Calculations on AgCaSr (space group C2/m, #12) with PET-OMat-S (machine-learned potential) yield a shear modulus (Hill average) of 10.50 GPa, a Young's modulus (Hill average) of 27.09 GPa, a Poisson's ratio (Hill average) of 0.291, a longitudinal speed of sound in a polycrystal of 3.114 km/s, a transverse speed of sound in a polycrystal of 1.692 km/s and an elastic Debye temperature of 170.9 K.

With r2SCAN, we obtain for HfCa6O8 (space group Fm-3m, #225) a formation energy of -3.4 eV per atom.